crystal & symmetry & system & method & result \\
\hline
rhombohedral Pb$_2$Hg$_2$Zn$_3$Te$_7$ & R3m & at the lattice parameters of Cd$_2$Hg$_2$Zn$_3$Te$_7$ & hybrid DFT (HSE06) & average nearest-neighbor distance 2.707 angstrom; average Pb-site bond length (4 nearest neighbors) 3.029 angstrom \\
La2CaSnO6 & R-3 & on the lattice of La2PbSnO6 & HSEsol & computed band gap 4.92 eV \\